DFT results

Q: What does HSE06 hybrid DFT give for PtMoSi in Cmmm, no. 65?
A: The density of electronic states g(E) within roughly 0.2 eV on either side of the Fermi level is 0.335 states/eV per atom.

Q: What does PET-OMat-S (machine-learned potential) give for Ni$_3$Sr$_2$O$_5$ in Cmmm, no. 65?
A: The lowest q = 0 optical phonon frequency ν$_{opt}$ (minus sign if imaginary) is 59.71 1/cm.

Q: What does HISS give for Zn$_{11}$Ca$_2$Ba in Immm, no. 71 (+3.38% shear strain between [001] and [100])?
A: The density of electronic states g(E) within roughly 0.4 eV on either side of the Fermi level is 0.272 states/eV per atom.

Task: estimate the HSE06 hybrid DFT result for CsCdCoH6 in P312 (at 3 GPa).
Answer: calculated E$_{gap}$ 3.4 eV

Q: What does SCAN+rVV10 give for Co$_3$RhP in Pm-3m, no. 221?
A: The density of electronic states g(E) within roughly 0.2 eV on either side of the Fermi level is 1.338 states/eV per atom, the spin polarisation in the vicinity of the Fermi level is -80.57 % and the largest local magnetic moment (spin contribution) is 1.631 Bohr magnetons.

Q: What does HSE06 hybrid DFT give for SnCu$_2$Pd$_2$ in C2/m, no. 12?
A: The calculated E$_{gap}$ is 0.0 eV.

Task: estimate the SevenNet-0 (machine-learned potential) result for Ga$_3$ZnPt$_4$Y$_2$ in P-4m2, no. 115 (-3.6% uniaxial strain along [110]).
Answer: strain energy 6.227 meV/atom and uniaxial stress (tension positive) -3.266 GPa

Task: estimate the r2SCAN meta-GGA result for ZrFe2Sb in P63/mmc (remark: not the ground state).
Answer: volume 17 Å³/atom

Q: What does SCAN+rVV10 give for Sc$_2$CI$_2$ in R-3m, no. 166 (started as C2/m)?
A: The volume is 23 Å³/atom.

Q: What does DFT (PBEsol) give for WMoB in P4/mbm, no. 127?
A: The elastic modulus C$_{33}$ is 506.4 GPa, the elastic modulus C$_{44}$ is 159.8 GPa, the Poisson's ratio from the Hill-averaged bulk and shear moduli is 0.289, the speed of sound (longitudinal, polycrystalline) is 6.388 km/s, the polycrystalline shear wave velocity is 3.483 km/s and the θ$_D$^el is 504.6 K.

Q: What does DFT-LDA give for PtSc$_6$Te$_2$ in P-62m, no. 189 (remark: doubtful: it includes the strain energy of another functional's geometry)?
A: The E$_f$ is -0.9 eV atom⁻¹.

Task: estimate the r2SCAN meta-GGA result for Au$_5$CdP in P4/mmm, no. 123.
Answer: volume 18 Å³/atom